Calculated properties

| Formula | Symmetry | Case | Functional | Remark | Result |
|---|---|---|---|---|---|
| Ta6CSb | R-3 | - | r²SCAN+rVV10 | - | ΔHf -0.1 eV atom⁻¹ |
| TaMoPt2 | Pmmm | - | PBEsol+DMFT | - | theoretical VBM–CBM gap 0.0 eV |
| TiSnPtTe₆ | P3m1 | - | HSE06+D3(BJ) | - | D(E) averaged from about 0.2 eV below to about 0.2 eV above EF 0.293 states/eV per atom; VRH shear modulus G 22.44 GPa; polycrystalline Young's modulus (Hill) 59.05 GPa; elastic constant C11 109.5 GPa; elastic constant C12 43.77 GPa; elastic constant C13 31.85 GPa |
| InGa₂Al₃N₆ | P3m1 | - | PET-OMat-S (machine-learned potential) | - | ΔHf -0.8 eV atom⁻¹ |
| Mg₃TaRh₄ | R3̄m | - | r²SCAN | - | e-ph resistivity at 300 K (I ∥ ab) 8.917 micro-ohm cm; phonon contribution to the c-axis resistivity at 300 K 11.81 micro-ohm cm; electron-phonon coupling strength λ 0.124; electron mean free path λ (300 K) 20.99 nm |
| Mo₄Cu | I4/m | - | EAM (force field) | - | lowest zone-centre optic mode frequency (negative when imaginary) 153.6 1/cm |
| Cd4SSeTe2 | I-42m | on the lattice of Hg4SSeTe2 | HSE12+SOC | - | theoretical smallest direct gap 1.324 eV |
| SrPbP | P4/nmm | 4.5 GPa | PET-MAD-S 1.6 (machine-learned potential) | without LO-TO splitting | top zone-centre optical mode 347 1/cm |
| TaGeSi | Cmmm | - | r²SCAN | - | D(E) averaged from about 0.2 eV below to about 0.2 eV above EF 0.267 states/eV per atom; Drude plasma energy ħω_p averaged over directions 5.746 eV; ⟨ρλ⟩ (orientational average) 13.41 10⁻¹⁶ Ω m² |
| La4S2TeSeH4 | C2/m | +2.4% biaxial strain in the (001) plane, other dimensions held | r²SCAN | - | ΔE vs. the undeformed cell 12.20 meV per atom; ⟨σ∥⟩ (tension positive) 3.885 GPa |
| Ta3In | P4/mmm | -1.2% biaxial strain in the (100) plane | GGA-PBEsol | - | lowest zone-centre optic mode frequency (negative when imaginary) 110.2 1/cm |
| PbSiO₄ | P4̄2₁m | - | DD-PBE0 | - | theoretical smallest direct gap 1.820 eV |
| WNi₂Pt₂ | C2/m | - | r²SCAN | - | ΔHf -0.2 eV atom⁻¹ |
| lithium azide | C2/m | - | HSE06+BSE | - | Eb (lowest direct exciton) 2.729 eV |
| SrNiSeO₆ | P312 | - | DFT-LDA | - | conduction-band effective mass 2.08 mₑ |
| MgTlBiCl₆ | P312 | +1.2% (112̄0) biaxial strain | r²SCAN | - | lattice constant a 6.871 Å; unit cell dimension c 7.027 Å; crystallographic density Dx 3.806 g/cc; average nearest-neighbour interatomic distance 2.625 Å; minimum first-shell distance around Bi 2.721 Å; first-shell Bi bond distance (max.) 2.734 Å |
| Sr3CaO4 | Pm-3m | +0.5% uniaxial strain along [001] | WC | - | theoretical smallest direct gap 3.225 eV |
| Zn₂GeSiN₄ | I4̄2m | uniaxial strain ∥ [001]: -3% | GW (G₀W₀@r²SCAN) | - | theoretical VBM–CBM gap 3.5 eV |
| AuPbAs | P3m1 | - | r²SCAN | - | crystallographic density Dx 10.84 g/cc; average nearest-neighbour interatomic distance 2.733 Å; lattice constant a 4.370 Å; unit cell dimension c 4.439 Å; average distance from the Pb site to its 6 nearest neighbors 3.215 Å |
| InAl₃N₂As₂ | P3m1 | 10 GPa | r²SCAN | - | D(E) averaged from about 0.2 eV below to about 0.2 eV above EF 0.055 states/eV per atom |
| YGaH₆ | R3̄m | - | DFT-LDA | without LO-TO splitting | top zone-centre optical mode 1482 1/cm |
| SrNiSi₃ | Fmm2 | - | LDA (VWN) | - | D(E) averaged from about 0.4 eV below to about 0.4 eV above EF 0.314 states/eV per atom |
| Ag₃AuSn | Cm | - | r²SCAN | - | crystallographic density Dx 11.46 g/cc; average nearest-neighbour interatomic distance 2.890 Å; lattice constant a 9.087 Å; unit cell dimension b 4.290 Å; unit cell dimension c 6.400 Å; lattice parameter β (conventional cell) 132.1 deg |
| La₂AuNi₂ | Immm | - | GGA-PBEsol | - | D(E) averaged from about 0.2 eV below to about 0.2 eV above EF 0.839 states/eV per atom; VRH shear modulus G 15.26 GPa; polycrystalline Young's modulus (Hill) 43.29 GPa; Drude plasma energy ħω_p averaged over directions 3.658 eV; ⟨ρλ⟩ (orientational average) 14.22 10⁻¹⁶ Ω m²; Poisson's ratio (Voigt–Reuss–Hill average) 0.418 |